When Rb2InBiBr6 in Fm-3m, #225 (with the lattice vectors of Rb2InBiI6) is calculated with DFT-PBEsol, the threshold energy for strong absorption (10 per micrometer) is 2.124 eV, the reflectance R at λ = 589 nm is 22.17 %, the index of refraction n for 589 nm light is 2.695, the optical extinction coefficient at a wavelength of 589 nm is 0.445, the index of refraction n for 193 nm light is 1.640 and the optical extinction coefficient at a wavelength of 193 nm is 0.496.

We ran DFT (LDA) on TiOsFeAl in F-43m, #216 (under biaxial strain of +1.2% in the (001) plane) and found that its magnetization M is 0.16 μB per atom.

When ZrMo2Mn in F-43m, #216 is calculated with AM05, the density of states N(E) averaged over approximately E_F ± 0.2 eV is 0.762 states/eV per atom and the mean Fermi velocity ⟨v_F⟩ is 4.108 10⁵ m/s.

When TaTi3C2Ge2 in Pmm2, #25 (uniaxial strain ∥ [001]: +1.6%) is calculated with DFT-r2SCAN, the lattice constant a is 3.038 Å, the unit-cell edge length b is 5.740 Å, the lattice constant c is 6.619 Å, the volumetric mass density is 7.104 g/cm³, the mean nearest-neighbour distance is 2.319 Å and the shortest center-to-vertex distance in the Ta coordination polyhedron is 2.230 Å.

When Hf3Zr2CrN6 in P2/m (+2% uniaxial strain along [100], other dimensions held) is calculated with DFT-PBEsol, the mean nearest-neighbour distance is 2.200 Å, the shortest center-to-vertex distance in the N coordination polyhedron is 2.146 Å and the d_max from N to its first coordination shell is 2.341 Å.

We ran MACE-MPA-0 (machine-learned potential) on FePb in P6/mmm, #191 and found that its E_form is 0.39 eV per atom.

We ran DFT-r2SCAN on Hf5Te4 in I4/m, #87 (under biaxial strain of -0.5% in the (001) plane) and found that its out-of-plane strain normal to (001) is 0.510 %.

When Mn2Pd4InSn in R-3m, #166 (AFM, alternating (10-10) planes) is calculated with BEEF-vdW, the atomic volume is 17.0 Å³/atom.